Crystal & Space group & Method & Remark & Magnetic moment [μB per atom] \\
\hline
cubic Sc4ZnIn3 & Im-3m, no. 229 & r²SCAN & - & 0.0 \\
cubic K3Pt4Cd4 & I-43m, no. 217 & r²SCAN & - & 0.0 \\
tetragonal LaMgAl3 & I4mm, no. 107 & r²SCAN & - & 0.0 \\
orthorhombic CaMgSn & Pnma, no. 62 & r²SCAN & - & 0.0 \\
orthorhombic Au2SnTe2S & Cmc2_1, no. 36 & r2SCAN+rVV10 & - & 0.0 \\
triclinic YMo16O44 & P1, no. 1 & r2SCAN+U & - & 0.0 \\
HgTe & F-43m & GGA-PBEsol & - & 0.0 \\
orthorhombic CuAsSe2 & Pnma, no. 62 & HSE06+D3 & - & 0.0 \\
tetragonal In2AsSe & P4/mmm, no. 123 & r²SCAN & - & 0.0 \\
orthorhombic NaAg6Al6 & Immm, no. 71 & r²SCAN & - & 0.0 \\
tetragonal Zr3SiO8 & I-42m, no. 121 & HSE & - & 0.0 \\
MoZn2Ga & P4/mmm & r²SCAN & the magnetic order is undecided & 0.1 \\
SnVO4 & I41md & r²SCAN & - & 0.0 \\
β-VTeO4 & - & r²SCAN & the magnetic order is undecided & 0.2 \\
GeAs2Se4 & R-3m & HSE06+D3 & - & 0.0 \\
Co3(BO3)2 & Pnnm & r²SCAN & the magnetic order is undecided & 0.3 \\